First-principles data

Crystal; Symmetry; Case; Method; Remark; Surface energy per unit area [J m-2]; experiment
YGaAl2N4(010) slab; C2/m, no. 12; film 6.1 angstroms in thickness; PBEsol; -; 1.9; -
fcc cobalt(111) slab; -; film 12.0 angstroms in thickness; PBE; doubtful: it includes the strain energy of another functional's geometry; 2.1; Co (Fm-3m): mean surface energy = 1.95 J/m² (solid at melting point)
TiAu3(100) slab; I4/mmm, no. 139; film 8.5 angstroms in thickness; PBE; -; 1.1; -
Zr2Ti2NbN5; C2/m; (100) surface, 4.5 Å film; PET-MAD-S 1.6 (machine-learned potential); -; 2.6; -
MgHf2O5(010) slab; Cmcm, no. 63; film 10.3 angstroms in thickness; LAK; doubtful: it includes the strain energy of another functional's geometry; 1.9; -
MnGaSn(100) slab; P4/nmm, no. 129; film 6.1 angstroms in thickness; LDA; -; 1.3; -
scandium tantalate (ScTaO4); C2/c, no. 15; (010) surface plane, film 16.2 angstroms in thickness; SevenNet-0 (machine-learned potential); -; 0.9; -
ordered CrAs0.5Sb0.5(100) slab; Pmn21, no. 31; film 3.6 angstroms in thickness; PBEsol; -; 0.9; -
magnesium sulfide (MgS); P63mc, no. 186; (10-10) surface plane, film 10.5 angstroms in thickness; PET-OMat-S (machine-learned potential); -; 0.8; -
SrCaPt2Cd(010) slab; Imm2, no. 44; film 5.8 angstroms in thickness; PBE; doubtful: it includes the strain energy of another functional's geometry; 0.8; -
barium disilicide (BaSi2); P6/mmm, no. 191; (11-20) surface plane, film 8.2 angstroms in thickness; PBEsol; -; 0.5; -
RuNiSi4(101) slab; P4/mmm, no. 123; film 12.8 angstroms in thickness; PET-OMat-S (machine-learned potential); -; 1.0; -
TaCu(11-20) slab; R-3m, no. 166; film 5.5 angstroms in thickness; PBEsol; -; 2.2; -
D03 TaW3(110) slab; -; film 4.5 angstroms in thickness; SevenNet-l3i5 (machine-learned potential); -; 3.0; -
cotunnite (PbCl2); Pnma; (100) surface, 15.1 Å film; PBEsol; -; 0.4; -
silver (Ag); Fm-3m, no. 225; (111) surface plane, film 18.7 angstroms in thickness; PBEsol; -; 1.0; Ag (Fm-3m): mean surface energy = 1.14 J/m² (crystal-vapor)